r²SCAN+rVV10 run on Mo2GeSe6 in C2/m, on the lattice of Mo2PtSe6 finished: DOS near EF (about ±0.2 eV) = 0.259 states/eV per atom
DFT-PBEsol run on Pt₆MnCr in #123 finished: DOS near EF (about ±0.2 eV) = 1.147 states/eV per atom, spin polarization near the Fermi level = 50.32 %, highest spin magnetic moment among all atomic sites = 3.617 μ_B
DFT (r2SCAN) run on Zr3ReAl3Si2 in P-62m finished: unit-cell parameter a = 6.604 angstrom, c-axis length = 4.110 angstrom, density ρ = 6.385 g/cc, average distance from each atom to its closest neighbor = 2.659 angstrom, d_min(Si–first shell) = 2.579 angstrom, d_max from Si to its first coordination shell = 2.845 angstrom
WC run on Ag₂PdY₃ in #123 finished: DOS near EF (about ±0.2 eV) = 0.789 states/eV per atom
BEEF-vdW run on ZnCoSr₂O₂S₂ in #156 finished: magnetization M = 0.38 μB/atom
MACE-MPA-0 (machine-learned potential) run on Mn4RuGe in Cmmm finished: K0 = 150 GPa
DFT (LDA) run on In₄Ir₃ in #166 finished: atomic volume = 18.0 Å³ per atom
optPBE-vdW run on NbMo₃C₂N₂ in #166 finished: atomic volume = 10.7 Å³ per atom
DFT (r2SCAN) run on CaHg₂Ge in #225 finished: theoretical electronic band gap = 0.00 eV
DFT-PBEsol run on Mn₄NO in #109 (remark: not the ground state) finished: DOS near EF (about ±0.4 eV) = 0.958 states/eV per atom, spin polarization near the Fermi level = 4.65 %, highest spin magnetic moment among all atomic sites = 2.273 μ_B
SCAN+rVV10 run on PbGe₂Si₅ in #25 finished: ΔHf = 0.16 eV per atom
DFT-PBEsol run on SnSi4O9 in C2, at 3 GPa (remark: doubtful) finished: conduction-band effective mass = 1.51 m_e
revTPSS run on NiCuYBaO₅ in #99 (remark: doubtful: it includes the strain energy of another functional's geometry) finished: ΔHf = -1.98 eV per atom
DFT-PBEsol run on Ir₆CrHf in #123 (remark: without LO-TO splitting) finished: highest optical phonon frequency at Γ = 208 cm^-1
PBEsol+DMFT run on Ni₆MnTiSc₄ in #164 finished: theoretical electronic band gap = 0.00 eV
TASK run on MoHf₂Se₄Te₂ in #187 (remark: doubtful: so small a gap may close between the k-points) finished: theoretical electronic band gap = 0.04 eV